Simulation summary

According to r2SCAN, an H atom (neighbours In at 1.72 Å (which has 4 O); nearest O at 2.46 and 2.97 Å) at interstitial H (charge -1; as H on metal; nearest metals In at 1.7 Å, Zn at 2.7 Å, In at 2.7 Å, Zn at 3.9 Å and Ga at 3.9 Å) in a-InGaZnO4 at a low density of 5.53 g/cm³ (remark: such values missed their lab check, which had only other elements; a learned potential made the glass; usually not the lowest form at this charge; includes a lasting rearrangement of the glass) has a C_Q(²H) of 0.056 MHz and an asymmetry η_Q of the quadrupole coupling tensor of 0.06.